Calculated properties

Compound	Case	Functional	Remark	Result
isolated He⁰–Pt⁰ atom pair	lowest-energy electronic solution found, classical scattering integral over the repulsive part of the pair potential, energy as ECM	scalar-relativistic LDA	not checked against measurements	diffusion cross-section Q⁽¹⁾ at E = 100 eV 1.65 Å²; diffusion cross-section Q⁽¹⁾ at E = 300 eV 0.906 Å²; diffusion cross-section Q⁽¹⁾ at E = 1000 eV 0.401 Å²; diffusion cross-section Q⁽¹⁾ at E = 3000 eV 0.161 Å²
isolated Cu⁰–Sn⁰ atom pair	lowest-energy electronic solution found, classical scattering integral over the repulsive part of the pair potential, energy as ECM	scalar-relativistic Hartree-Fock	not checked against measurements	diffusion cross-section Q⁽¹⁾ at E = 100 eV 4.38 Å²; diffusion cross-section Q⁽¹⁾ at E = 300 eV 2.83 Å²; diffusion cross-section Q⁽¹⁾ at E = 1000 eV 1.53 Å²; diffusion cross-section Q⁽¹⁾ at E = 3000 eV 0.811 Å²
an isolated pair of neutral Rh and Te atoms	lowest electronic state found, classical scattering by the repulsive part of the potential, by centre-of-mass energy	scalar-relativistic MP2	not checked against measurements; far from CCSD(T), as second order isn't enough	diffusion cross-section Q⁽¹⁾ at E = 100 eV 5.29 Å²
an isolated pair of neutral Ti and Mo atoms	lowest electronic state found, classical scattering by the repulsive part of the potential, by centre-of-mass energy	scalar-relativistic LDA	not checked against measurements	diffusion cross-section Q⁽¹⁾ at E = 100 eV 3.55 Å²; diffusion cross-section Q⁽¹⁾ at E = 300 eV 2.34 Å²; diffusion cross-section Q⁽¹⁾ at E = 1000 eV 1.32 Å²; diffusion cross-section Q⁽¹⁾ at E = 3000 eV 0.664 Å²